DFT results

- ZrSnCl₆ (P3̄1c): r²SCAN+rVV10 average atomic basin volume of zirconium from Bader analysis 11.7 Å3, average atomic basin volume of tin from Bader analysis 21.9 Å3, average atomic basin volume of chlorine from Bader analysis 32.5 Å3
- BaCa₂Ag₂ (P2₁/m): DFT (r2SCAN) elastic modulus c44 10.5 GPa, elastic modulus c55 6.5 GPa, elastic modulus c66 15.7 GPa, elastic modulus c15 3.5 GPa, elastic modulus c25 -0.8 GPa, elastic modulus c35 -2.3 GPa
- Li₃Cr₂(PO₄)₂F₂ (P1̄): hybrid DFT (HSE06) theoretical energy band gap 2.66 eV
- Mg₅Pd₄Al₄ (I4/m): DFT (r2SCAN) compression modulus 86 GPa
- La₄Sb₂N (I4/mmm): r²SCAN+rVV10 DOS at the Fermi level (SOC included) 0.61 per eV per atom
- C₇H₅N₃O₂ (P1̄): r²SCAN + SOC r2SCAN band gap with spin-orbit coupling 2.76 eV
- SrO₂ (Pnma): DFT (r2SCAN) closest O–O contact distance 1.50 Å, nearest-neighbour Sr–O distance 2.54 Å
- CsCuS₄ (P2₁2₁2₁): r²SCAN+rVV10 effective mass of electrons 2.10 m₀